Crystal & Space group & System & Functional & DOS within ~0.2 eV of E_F [states/eV per atom] \\
\hline
HfTe & Pnma & - & DFT-LDA & 0.349 \\
SrCuZnGa2 & I-4m2 & - & HSE06 hybrid DFT & 0.396 \\
K2NbRuO6 & Fm-3m & - & DFT-LDA & 0.524 \\
YNi2Al & P6_3/mmc & cell parameters taken from ScNi2Al & DFT (PBEsol) & 0.557 \\
Au2HgSnSeTe3 & Cm & - & DFT-LDA & 0.168 \\
In3N2 & R-3m & - & LAK & 0.111 \\
Y4Ga2N & I4/mmm & - & rVV10 & 0.506 \\
YPd2In & P6_3/mmc & pressure: 9 GPa & HSE06 hybrid DFT & 0.511 \\